DFT results

transition-state theory on ωB97M-V//r²SCAN+rVV10 run on methylated a-SiO2 slab modeling SiOCH, bearing 2.8 Si-CH3 groups and 1.4 OH groups per nm², reaction O-H* + PCl3 → O-PCl2* + HCl, 1.45 nm² surface unit cell, gas-phase pressure of 10 Pa (remark: not checked against measurements; one patch of a glass that a learned potential made; the slab may have a lower form) finished: Arrhenius activation energy of the gaseous product's desorption step, 250 °C = 0.19 eV, lg(k_des/s⁻¹) for gaseous product desorption, T = 250 °C = 12.2
transition-state theory on optB88-vdW//r²SCAN+rVV10 run on β-Si3N4(0001) with 6.0 OH/nm² and 6.0 NH/nm², reaction Mo(cht)(CO)3 → Mo(cht)(CO)2* + CO (Mo(cht)(CO)3 = tricarbonyl(cycloheptatriene)molybdenum), 1.50 nm² surface unit cell, gas-phase pressure of 10 Pa (remark: not checked against measurements; the slab has a lower form) finished: Arrhenius activation energy of the gaseous product's desorption step, 250 °C = 0.13 eV, lg(k_des/s⁻¹) for gaseous product desorption, T = 250 °C = 12.3